Simulation summary

compound  symmetry  theory  bulk modulus [GPa]  lab value
BiSc3In2N6  P3m1  PET-OMat-S (machine-learned potential)  169  -
rock-salt RbCl  -  DFT-r2SCAN  17  bulk modulus 15.6 GPa (ultrasonic)
intermetallic LaNiZnGa  R3m  PET-OMat-S (machine-learned potential)  72  -
Ba2MgS2Br2  I4/mmm  PET-OMat-S+D3(BJ) (machine-learned potential)  39  -
SrLaAgSSe2  Cmcm  DFT-PBEsol  51  -
intermetallic BaCdGa  P6<sub>3</sub>/mmc  DFT-HSE06  30  -
Cu<sub>3</sub>NbSe<sub>2</sub>Te<sub>2</sub>  Cmm2  DFT-r2SCAN  37  -
V<sub>3</sub>Se<sub>2</sub> (vanadium selenide)  I4/mmm  rVV10  69  -